{"formula": "HfZrNb2Se8", "case": "sheet, on the lattice of HfZrTi2Se8", "xc": "PBE", "density of states within about 0.2 eV of the Fermi energy [states/eV per atom]": 0.444}
{"formula": "HfSnSiO6", "sg": "P2221", "case": "P2221 ordering, 100% unlike pairs", "xc": "PBE", "mass density [g cm⁻³]": 3.807, "average distance from each atom to its closest neighbor [Å]": 1.769, "cell length a [Å]": 5.961, "b-axis length [Å]": 6.359, "c-axis length [Å]": 9.696}
{"formula": "Cr2TlKF6", "sg": "Fm-3m", "case": "under biaxial strain of +2% in the (001) plane", "xc": "PBEsol", "volume per atom [A^3/atom]": 14.6}
{"formula": "stannic selenide", "case": "isolated sheet", "xc": "HSE06", "valence band maximum below the vacuum level [eV]": 6.48}